First-principles data

Q: What does DFT (PBEsol) give for Nb6TiC2N5 in Imm2?
A: The average volume per atom is 10.5 Å³/atom.

Q: What does DFT (r2SCAN) give for PdCoIr2Si2 in P3m1 (biaxially strained by -3% in the (0001) plane)?
A: The density of states within about 0.4 eV of the Fermi energy is 0.508 states/eV per atom, the DOS spin polarization near EF is -31.70 %, the maximum site-projected spin moment is 1.759 μ_B, the E_strain is 26.55 meV atom⁻¹ and the half-trace of the in-plane stress tensor (compression negative) is -9.988 GPa.

Task: estimate the PET-OMat-S (machine-learned potential) result for ordered KGeAs0.5Sb0.25P0.25 in Cm.
Answer: E_form -0.28 eV per atom

Task: estimate the DD-RSH-CAM result for Cd3STe2 in Imm2 (biaxially strained by -1% in the (001) plane).
Answer: calculated minimum direct energy gap 1.395 eV

Q: What does PBEsol+DMFT give for Mo3Co3Cu in R3m (at 4 GPa)?
A: The maximum dynamically screened moment of a d shell in the paramagnetic state is 0.416 μ_B, the instantaneous d-shell moment (maximum over sites) is 1.751 μ_B and the quasiparticle mass enhancement is 1.537.

Q: What does rVV10 give for ordered Al0.75Ga0.25GeSe in C2/m?
A: The E_form is -0.46 eV per atom.

Task: estimate the MS1 result for Ti6AlGaN2 in Amm2 (on the lattice of Zr6AlGaN2).
Answer: density of states within about 0.2 eV of the Fermi energy 0.712 states/eV per atom

Task: estimate the PET-OMat-S (machine-learned potential) result for InB2NAs2 in P3m1.
Answer: average volume per atom 14.9 Å³/atom

Q: What does HSEsol give for ZnCoBa2O2S2 in P3m1?
A: The magnetization M is 0.38 μB/atom.

Task: estimate the r²SCAN+D3(BJ) result for C4I2F6Te in C2/c.
Answer: electron band mass 2.55 m₀

Q: What does GAM give for In8CoLa2 in P4/mmm?
A: The E_form is -0.25 eV per atom.

Task: estimate the hybrid DFT (HSE06) result for Sc4RhCu3 in P4/mmm.
Answer: bulk modulus B 100 GPa